First-principles data

compound & space group & system & functional & heat of formation [eV per atom] \\
\hline
Hf$_2$TaWC$_4$ & P6$_3$/mmc & - & r2SCAN meta-GGA & -0.76 \\
Cs$_2$B$_{12}$H$_{12}$ & Fm$\bar{3}$ & - & r2SCAN meta-GGA & -0.43 \\
ThB2C2 & P4/mbm & - & r2SCAN meta-GGA & -0.45 \\
Cs$_2$Sc$_4$S$_5$ & P$\bar{1}$ & NM calculation & r²SCAN+rVV10 & -1.86 \\
Li$_3$Mn$_2$Al$_3$O$_8$ & R$\bar{3}$m & - & r²SCAN+U & -2.68 \\
SrCu$_2$O$_4$ & I4$_1$/a & - & HSE06 hybrid DFT & -1.21 \\
Mg$_4$Zn$_2$Ni$_3$O$_9$ & Fm$\bar{3}$m & - & HSE06 hybrid DFT & -2.06 \\
GdSiPN$_4$ & I$\bar{4}$ & - & r2SCAN meta-GGA & -1.25 \\